Calculated properties

r²SCAN predicts that Sr$_6$ZrO$_8$ [#225] has an energy of a vacancy of O in a face of 5.64 eV.

r²SCAN gives LaPt$_6$B$_2$ [#166] a shear modulus of 53 GPa and a Young's modulus of 145 GPa.

r²SCAN predicts that the C11b Zr$_2$Cu(110) surface has an adsorption energy of F by r2SCAN of -2.995 eV.

r²SCAN predicts that Cs2MgBr4 [Pnma] has an energy of formation of -1.93 eV per atom.

r2SCAN+rVV10 predicts that the CsCl-type CaTe(100) surface has a surface energy of 0.31 J/m².

r²SCAN predicts that the (1-10) surface of W11Al4 [P-1] has a work function of 4.48 eV.

r²SCAN gives La3MgAl2 [P-3m1] a root-mean-square Fermi velocity of 2.68 10⁵ m/s, a plasma frequency along a of 2.05 eV, a plasma frequency along b of 2.05 eV and a plasma frequency along c of 1.79 eV.

r2SCAN+D4 predicts that GeSiTe$_3$ [#2] has an energy of formation of -0.02 eV per atom.

HSE06 gives K$_2$TeI$_2$Cl$_4$ [#87] a computed band gap of 2.45 eV.

the study of doping limits (r2SCAN, against HSE06's band edges) predicts that Sr3Y2Ge3O12 [Ia-3d] has a n-type doping limit below the conduction-band bottom of 0.08 eV and a p-type doping limit above the valence-band top of 1.72 eV.

r²SCAN predicts that the La$_2$PTe(10-17) surface [#166] has a work function of 3.15 eV.

r2SCAN+rVV10 gives the Li$_2$Sn$_2$S$_3$(20-1) surface [#12] a surface energy of 0.34 J/m².